First-principles data

PBEsol + Boltzmann transport with a constant mean free path predicts that SrPd4B (space group Pnma) (r2SCAN structure, axes b < a < c) (remark: not checked against measurements) has an orbital MR (B ⊥ I, Bλ = 100 T nm, three-axis average) of 3.5 %, an orbital MR (B ⊥ I, Bλ = 1000 T nm, three-axis average) of 95 %, an orbital Δρ∥/ρ0 averaged over three axes at Bℓ = 100 T·nm of 2.0 % and an orbital Δρ∥/ρ0 averaged over three axes at Bℓ = 1000 T·nm of 41 %.
optB88-vdW//rev-vdW-DF2 predicts that the reaction CH2C(C)C(C)CO* → CH2C(C)CC* + CO* on Ru(0001) (remark: not checked against measurements) has a reaction energy with each species adsorbed separately of -0.54 eV.
r²SCAN ΔSCF on r²SCAN+rVV10 geometries predicts that a C atom (in a molecule with no bond to the surface; bonded to O and Ru; C-O 1.14 Å, C-Ru 1.93 Å; one of 2 alike) of intact adsorbed tricarbonyl(1,3-cyclohexadiene)ruthenium on amorphous SiO2 with a surface OH density of 4.1 nm⁻² (coverage 0.69 per nm²) (remark: not checked against measurements; one small patch, and a learned potential made the glass; the surface is metastable, as it has a lower form) has a core-level C 1s binding-energy shift (relative to C bonded to O and Ru in gaseous Ru(chd)(CO)3) of -0.28 eV, an initial-state part of the C 1s shift (relative to C bonded to O and Ru in gaseous Ru(chd)(CO)3) of 0.33 eV and a final-state (screening) part of the C 1s shift (relative to C bonded to O and Ru in gaseous Ru(chd)(CO)3) of -0.61 eV.
DFT (LDA) gives a CuInP2S6 monolayer (CuInP2S6-type) (at -1% biaxial strain, relaxed from a polar start, dipole pointing up) (remark: the same calculation in r2SCAN+rVV10 missed its lab check) a height of the mobile cation above the layer's middle of 1.376 Å.
HISS predicts that H interstitial in amorphous InGaZnO4 (168-atom sample no. 5) (remark: a learned potential made the glass; the activation energy is too high, to judge by measurements; the highest saddle's energy is only estimated) has an Em (long-range, from the deepest site), q = +1 of 1.38 eV.
hybrid DFT (HSE06) gives the Co-Ge pair (Co_i–Ge_Si) in diamond cubic silicon (space group No. 227) (charge +1, spin 1, about C2v symmetry, nucleus: Co with 9 Si at 2.42 to 2.75 Å and 1 Ge at 2.77 Å, part of the defect and with the most spin) (remark: transition-metal guests' couplings missed their lab check; the orbital term is left out, and may be large) a smallest-magnitude principal value of the ⁵⁹Co hyperfine tensor of -122 MHz, a ⁵⁹Co principal A value (middle by magnitude) of -123 MHz, a ⁵⁹Co A-tensor principal component (largest in magnitude) of -125 MHz and a core spin-polarization correction to the ⁵⁹Co isotropic hyperfine parameter a_iso of -229 MHz.
DFT (PBEsol) gives interstitial F in a stack of amorphous SiO2 between TiN(001) electrodes with 1.7 more O per nm² (2.0 Å from the electrode's outer plane at interface 1, 8.6×10¹³ per cm²) (remark: one site in one model; not checked against measurements) an E_f(EF,electrode) relative to molecular F2 of -4.58 eV.
PBE0-D3(BJ)//ωB97X-D3(BJ) predicts that the gas-phase dissociative ionization e⁻ + Co(iPr-amd) → Co + iPr-amd⁺ (rearranged) + 2 e⁻ (iPr-amd: N,N'-diisopropylacetamidinato) (remark: not checked against measurements) has a thermochemical threshold at 0 K of 8.57 eV.
r²SCAN+rVV10 predicts that initially unpassivated molybdenum (110) surface with fluorine adsorbed to an areal density of 1.2 atoms/nm² (0.84 nm² cell) (remark: from a provisional projection) has a mean ICOHP of the intact Mo–Mo back bonds before modification, for surface Mo bonded to 1 F of the added atoms of -2.27 eV and a ⟨ICOHP⟩ of intact Mo–Mo backbonds, after modification, surface Mo with 1 added F of -2.12 eV.
HSE06 + Boltzmann transport with a constant mean free path gives CsCu4Se3 (space group P4/mmm) (r2SCAN structure) (remark: not checked against measurements) an orbital MR (B ⊥ I, Bλ = 100 T nm, three-axis average) of 0.93 %, an orbital MR (B ⊥ I, Bλ = 1000 T nm, three-axis average) of 29 %, an orbital Δρ∥/ρ0 averaged over three axes at Bℓ = 100 T·nm of 0.23 % and an orbital Δρ∥/ρ0 averaged over three axes at Bℓ = 1000 T·nm of 3.0 %.
PBEsol + non-self-consistent spin-orbit coupling on rescaled r²SCAN geometries predicts that a free-standing 0.37 nm thick (10-10) film of NbSi2 (space group P6222) (5 atomic layers, both faces Si-terminated and cut 0.66 Å above the next Si layer, 300 K, current along [1-210]) (remark: not checked against measurements) has a ballistic conductance per unit width for a Fermi level shift of -0.2 eV of 3.02 G₀/nm, a ballistic conductance per unit width for a Fermi level shift of -0.1 eV of 2.98 G₀/nm, a ballistic conductance per unit width for a Fermi level shift of +0.1 eV of 3.36 G₀/nm and a ballistic conductance per unit width for a Fermi level shift of +0.2 eV of 3.10 G₀/nm.
r²SCAN+rVV10 predicts that a free-standing brookite TiO2 nanosheet with (100) faces and 6 cation layers (indexed on a 9.2 × 5.4 × 5.1 Å cell, with 1 NH3 taken up on each face per 28 Å² cell) (remark: not checked against measurements) has a ⟨dM–NH3⟩ for 1-coordinate surface NH3 of 2.21 Å, an average Bader charge of surface NH3 bonded to 1 cation of 0.09 e, an average metal–oxygen bond distance for surface O bonded to 2 cations of 1.86 Å, a mean QTAIM charge of surface O with 2 nearest-neighbour cations of -1.12 e, an average metal–oxygen bond distance for surface O bonded to 3 cations of 1.95 Å and a mean QTAIM charge of surface O with 3 nearest-neighbour cations of -1.17 e.
r²SCAN on HSE06 geometries gives the B-B pair (BC–BC) in 4H-silicon carbide (4H polytype, charge +1, spin 1/2, on the quasi-cubic site of C and the quasi-cubic site of C, about C1 symmetry) (remark: probably depends on the cell's size) a total spin population on the B atoms of 0.20 electrons, a total spin population on the C atoms of 0.70 electrons and a total spin population on the Si atoms of 0.10 electrons.
harmonic free energies on RPBE//rev-vdW-DF2 predicts that NH3 on CoAl(110) with mixed Al/Co termination (0.91 nm² cell) (remark: not checked against measurements; rough, and ignores reactions) has an equilibrium areal density of the adsorbate at 200 °C and a NH3 pressure of 10 Pa of 0.0 per nm², an equilibrium areal density of the adsorbate at 300 °C and a NH3 pressure of 10 Pa of 0.0 per nm² and an equilibrium areal density of the adsorbate at 400 °C and a NH3 pressure of 10 Pa of 0.0 per nm².
PBEsol on r²SCAN+rVV10 geometries predicts that La on the Ga site at the 180° domain boundary on the (21-30) plane in wurtzite GaN (an IDB* with a kink every 2½ cells, whose step moves those kinks, charge 0, one defect per 87 Å² of wall) (remark: not checked against measurements) has a domain-wall binding energy of the defect (positive = bound) of 0.184 eV and a magnitude of the defect energy difference between the two domains of 0.000 eV.
r²SCAN+rVV10 predicts that the reaction HfCp(NMe2)3 → C11H22HfN3* + H* (by C-H scission; HfCp(NMe2)3 = (cyclopentadienyl)tris(dimethylamido)hafnium) at a full inhibitor layer of butylamine (bound by BuNH2 → C4H10N* + ½ H2; 6.1 per nm²), less one molecule per cell, on clean Cu(111) surface (1.48 nm² cell) (remark: a surface atom is drawn up, over an unknown barrier; an unconfirmed saddle) has a qB(reacting Cu, TS) from Bader charge analysis of 0.10 e, a qB(reacting C, TS) from Bader charge analysis of 0.56 e and a qB(reacting H, TS) from Bader charge analysis of -0.34 e.